First-principles data

r²SCAN-D4/SMD//B3LYP-D4 predicts that the aqueous cleavage of the Ge-Si bond of GeH2-Si on an edge of a ten-atom cage cut from silicon and capped with H, as on a (100) face, with Si elsewhere (a cluster model of SiGe) by water (direct mechanism in pure water, no adduct, 3 extra explicit H2O) (remark: this method missed its lab check; the change with temperature is unreliable; rough, as its top isn't a saddle; ωB97M-V's barriers for Ge and SiGe are far above those from measured etch rates) has a log10 of the Eyring rate constant per bond (s⁻¹) in pure water at 80 °C of -14.7 and a log10 of the Eyring rate constant per bond (s⁻¹) in pure water at 160 °C of -11.0.
LC-ωPBE-D3(BJ)/SMD//B3LYP-D4 gives the aqueous cleavage of the Sn-O bond of Sn(OH)3-OZn(OH)(H2O)2 (a cluster model of an oxide of In, Ga, Zn or Sn, such as IGZO or ITO) by oxalic acid (3 additional explicit H₂O, etchant at 1 mol L⁻¹, path starting with binding of the new group at the metal center) (remark: this method missed its lab check; the change with temperature is unreliable; the metal has fewer neighbors than in many solids, so may react far more easily than its film; the metal may hold too few waters; ωB97M-V's barriers on metals are below measured ones; forms with a further bridge, which can be much lower, were left out) a log10(k_Eyring/s⁻¹) per bond at 80 °C with 1 mol/L etchant of 0.1.
LC-ωPBE-D3(BJ)/SMD//B3LYP-D4 predicts that aqueous-phase scission of the titanium–oxygen bond in Ti(OH)3-OTi(OH)3 (a molecular model for TiO2) by H3PO4 (1 supplementary explicit water, [etchant] 1 mol/L, the new group coordinating to the metal as the first step) (remark: this method missed its lab check; the change with temperature is unreliable; rough, as its top isn't a saddle; B3LYP-D4 and ωB97M-V disagree, so the saddle may be misplaced; the metal has fewer neighbors than in many solids, so may react far more easily than its film; the metal may hold too few waters; ωB97M-V's barriers on metals are below measured ones; forms with a further bridge, which can be much lower, were left out) has a log10(k_Eyring/s⁻¹) per bond at 80 °C with 1 mol/L etchant of 5.8 and a log10(k_Eyring/s⁻¹) per bond at 160 °C with 1 mol/L etchant of 6.9.
r²SCAN-D4/SMD//B3LYP-D4 predicts that Nb–O bond cleavage in NbO(OH)2-ONbO(OH)2 (a cluster model of Nb2O5) by HF2⁻ in aqueous solution (3 additional explicit H₂O, etchant at 1 mol L⁻¹, path starting with binding of the new group at the metal center) (remark: this method missed its lab check; the change with temperature is unreliable; rough, as its top isn't a saddle; the metal has fewer neighbors than in many solids, so may react far more easily than its film; the metal may hold too few waters; ωB97M-V's barriers on metals are below measured ones; forms with a further bridge, which can be much lower, were left out) has a log10(k_Eyring/s⁻¹) per bond at 80 °C with 1 mol/L etchant of 5.4.
PBE0-D3(BJ)/SMD//B3LYP-D4 gives the aqueous cleavage of the Ge-O bond of Ge(OH)3-OSiH3 (a cluster model of SiGe's oxide) by HF (6 further explicit waters, etchant at 1 mol/L, associative path) (remark: this method missed its lab check; the change with temperature is unreliable) a log10(k_Eyring/s⁻¹) per bond at 80 °C with 1 mol/L etchant of 5.3.
r²SCAN-D4/SMD//B3LYP-D4 gives Si–O bond cleavage in SiF3-OSi(OH)3 (a cluster model of SiO2) by HF2⁻ in aqueous solution (with 2 extra explicit water molecules and 1 M etchant, via an associative route) (remark: this method missed its lab check; the change with temperature is unreliable) a log10(k_Eyring/s⁻¹) per bond at 80 °C with 1 mol/L etchant of 8.8.
LC-ωPBE-D3(BJ)/SMD//B3LYP-D4 predicts that N(CH3)4⁺-assisted Si–Ge cleavage by aqueous OH⁻ in the Si(OH)3-GeH3 model of SiGe (extra explicit H2O: 3, etchant: 1 mol/L, preassociated, mechanism: associative) (remark: this method missed its lab check; the change with temperature is unreliable; ωB97M-V's barriers for Ge and SiGe are far above those from measured etch rates) has a log10 of the Eyring rate constant per bond (s⁻¹) at 80 °C and 1 M preassociated etchant of 4.0.
DLPNO-CCSD(T)/CBS//B3LYP-D4 plus ωB97M-V/SMD solvation gives Si–O bond cleavage in SiH2(GeH3)-OH (a cluster model of SiGe) by HF2⁻ in aqueous solution (with 3 extra explicit water molecules and 1 M etchant, via an associative route) (remark: this method missed its lab check; the change with temperature is unreliable; rough, as its top isn't a saddle) a log10(k_Eyring/s⁻¹) per bond at 80 °C with 1 mol/L etchant of 3.0.